First-principles data

## lone Mn atom adsorbed on Ir(111) with both in-plane lattice constants expanded by 1.5%
r2SCAN+rVV10 results
distance to the nearest Ir atom (at its lowest site): 2.52 Å
height above the clean surface's outermost atom (at its lowest site): 1.93 Å
Bader charge (at its lowest site): 0.82 e
magnitude of its Hirshfeld spin moment (at its lowest site): 4.42 μB
energy in the hcp hollow less that in the fcc hollow: -0.077 eV